First-principles data

| formula | system | functional | remark | isotropic ⁶⁹Ga hyperfine coupling a [MHz] | axial ⁶⁹Ga hyperfine coupling b (A∥ = a + 2b) [MHz] |
|---|---|---|---|---|---|
| gallium nitride | complex of Mg incorporated on the Ga sublattice and Ca incorporated on the Ga sublattice, charge -1, spin 1/2, about Cs symmetry, nucleus: Ga with 4 N at 1.93 to 1.94 Å, 1.93 Å from the atom with the most spin, mean of 2 alike | DD-PBE0 on HSE06 geometries | the isotropic part lacks core polarization | -96.7 | 1.24 |
| beta-gallium oxide | Tc incorporated on the Ga sublattice, charge +1, spin 3/2, on the Ga site with 6 O at a mean 2.00 Å, about Cs symmetry, nucleus: Ga with 6 O at 1.92 to 2.13 Å, 3.1 Å from the atom with the most spin, mean of 2 alike | DD-PBE0 on HSE06 geometries | the isotropic part lacks core polarization | 34.2 | 1.27 |